Computed values

## η2-CuAl
r2SCAN results
RMS Fermi velocity vF,rms: 11.04 10⁵ m/s